{"compound": "an In vacancy near the interface of Al2O3 on In0.5Ga0.5As(110)", "system": "2.6 Å into the In0.5Ga0.5As from interface 2, the lower (110) face of In0.5Ga0.5As against Al2O3, at a site bonded to 4 As", "method": "HISS", "remark": "one site in one model; a metastable level in HSE06; includes a wider rearrangement of the stack; the carrier is trapped on other atoms nearby; the defect moves or rebonds away from this site; not converged with the cell's size; a charge may be bound only by the small cell; an unsure charge correction; the same calculation in HSE06 missed its lab check", "thermodynamic charge-state transition energy (-2/-3) from the valence band top of In0.5Ga0.5As [eV]": 0.70}